MoSi(0 0 1) [P2_13, #198], thickness t = 4.8 Å | optB86b-vdW | electronic DOS in a window of about ±0.2 eV centered on the Fermi energy: 0.685 states/eV per atom